Computed values

Calculations on a 4-atom Co cluster on bare CoSi2(111), ending in a Si-Co-Si trilayer (lowest-energy flat-lying configuration) with r²SCAN+rVV10 (remark: the flat form isn't level) yield a d_min(Co-Co) in the cluster of 2.41 Å, a shortest distance to a surface Si atom of 2.24 Å, a net atomic charge summed over the cluster, Bader method of -0.47 e, a sum of the Hirshfeld spin moments of the cluster atoms of 6.1 μB and an E_adh (vs. isolated cluster at its as-adsorbed geometry, positive if bound) of 14.70 eV.

With optB88-vdW//rev-vdW-DF2, we obtain for the reaction SiHCl3* → SiCl3* + H* on Si-terminated tetragonal WSi2(112) precovered with 14.5 Si per nm² (1.24 nm² cell) (remark: the same calculation in rev-vdW-DF2 missed its lab check on clean surfaces' barriers; the surface itself rearranges; the search may have missed a lower arrangement of the layer) a reverse activation barrier from the separately adsorbed products of 2.40 eV.

Calculations on reacted hexafluorobutadiene (split into F (on Hf) and C4F5 (on O)) on hydroxylated (-111) facet of m-HfO2 bearing 2.3 terminal and 2.3 bridging OH groups plus 2.3 adsorbed H2O per nm² (adsorbed at an areal density of 0.76/nm²) with r²SCAN on r²SCAN+rVV10 geometries (remark: other products may be lower) yield an E_vac(with adsorbate) − E_vac(without adsorbate) of 0.49 eV.

With HSE06, we obtain for a near-interface oxygen vacancy in the HfO2/Ga-terminated GaAs(001) stack (3.5 Å into the amorphous HfO2 from interface 2, the lower cation-terminated (001) face of GaAs against HfO2, at a site bonded to 2 Hf) (remark: one site in one model; one charge is only metastable; includes a wider rearrangement of the stack; the defect moves or rebonds away from this site; a lower structure may be missing; this method missed its lab check) a thermodynamic transition level ε(+2/0) relative to the valence band maximum of amorphous HfO2 of 4.45 eV and a conduction band minimum of amorphous HfO2 minus the (+2/0) charge transition level of 1.10 eV.

Calculations on the band of the Si-O stretch of OH bonded to Hf and Si (one mode per cell) at the reacting site after the step Hf-O-H* + TiCl4 → Hf-O-TiCl3* + HCl (earlier: HfCl4 binds at O-H and loses Cl as HCl, then H2O replaces the grafted group's Cl with OH, releasing HCl (three times)) on α-cristobalite SiO2(101) with a single-silanol density of 4.9 nm⁻² (1.6 nm² surface cell) with PBEsol (remark: the product may have lower forms) yield an average length of the stretching bonds of 1.695 Å.

With r²SCAN, we obtain for a substitutional Ir impurity at the C site (Ir_C) in hexagonal MoC [P-6m2] (rich limits from the elemental reference phases or the onset of spontaneous vacancy formation, neglecting secondary compound phases) (remark: not checked against measurements; may not be converged with the cell's size) a solution energy of Ir under Mo-rich conditions, relative to bulk Ir of 6.37 eV and a solution energy of Ir under C-rich conditions, relative to bulk Ir of 6.80 eV.

With RPBE on r²SCAN geometries, we obtain for V on Ta's site in Ta4N5 [I4/m] (rich limits set by the pure elements or spontaneous vacancies, ignoring other compounds) (remark: not checked against measurements) a solution energy of V under Ta-rich conditions, relative to bulk V of 0.20 eV and a solution energy of V under N-rich conditions, relative to bulk V of -1.57 eV.

Calculations on Nb at the Rh(111)/α-quartz SiO2(0001) coincidence interface with O-terminated SiO2 (one solute atom per 0.81 nm², with SiO2 strained -1.5% and -1.5% to fit a 13:4 surface-cell match at 13.9° rotation) with RPBE (remark: the same calculation in r2SCAN missed its lab check; an idealized interface, with no sites tried inside the SiO2; may depend strongly on the coverage; the fracture surfaces are metastable; the bare oxygen-rich face may have a lower form) yield a Δ(2γ_int) per solute atom in the Rice-Wang model, solute on the Rh fracture surface (negative = embrittling) of 2.29 eV.